Computed values

TaRuFe₄ in F4̄3m, No. 216 was studied in r2SCAN meta-GGA (remark: doubtful), where its heat of formation equals -0.1 eV atom⁻¹.
Within r2SCAN meta-GGA, HfPtSi in F4̄3m, No. 216 (at p = 7.5 GPa) (remark: without LO-TO splitting) is found to have a highest optical phonon frequency at Γ of 282 cm-1.
Sr₆S₅Te in C2/m, No. 12 was studied in DFT (PBEsol), where its hole effective mass mh* harmonically averaged over directions equals 0.491 m_0, its shear modulus (VRH average) equals 31.36 GPa, its Young's modulus (Voigt–Reuss–Hill average) equals 77.50 GPa, its ν_VRH equals 0.236 and its polycrystalline longitudinal elastic wave velocity vl equals 4.759 km/s.
RuNi₃Si₂ in P4mm, No. 99 was studied in DFT (PBEsol), where its lowest zone-center optical phonon frequency (negative if imaginary) equals 134.0 cm-1.
Within r2SCAN meta-GGA, SrZn2F6 in P-31m is found to have a mean atomic volume of 14 Å³/atom.
K₂RbPS₄ in I4̄2m, No. 121 was studied in PET-OMat-S (machine-learned potential) (remark: doubtful: the cell is unstable against strain in DFT), where its elastic modulus C11 equals 36.82 GPa, its elastic modulus C12 equals 6.91 GPa, its elastic modulus C13 equals 10.60 GPa, its elastic modulus C33 equals 23.48 GPa and its elastic modulus C44 equals 5.50 GPa.
Within PET-MAD-S 1.6+D3(BJ) (machine-learned potential), HfZrS₄ in P2/m, No. 10 (-1.6% (001) biaxial strain) is found to have a mean atomic volume of 22 Å³/atom.
BiSbTe5 in Cm was studied in rVV10, where its compression modulus equals 18 GPa.
Within PET-OMat-S (machine-learned potential), MgAgGaS₃ in Cm, No. 8 is found to have a highest zone-center phonon frequency of the computed cell of 372.8 cm-1.
ReO3-type CaHfF₆ was studied in DFT-LDA (remark: doubtful: the cell's symmetry or starting geometry may have kept it from a lower structure), where its mean atomic volume equals 18 Å³/atom.
MgHfIrRh in F4̄3m, No. 216 was studied in BEEF-vdW, where its lowest zone-center optical phonon frequency (negative if imaginary) equals 146.8 cm-1.
Within AM05, PbMgSnS3 in Imm2 is found to have a mean atomic volume of 23 Å³/atom.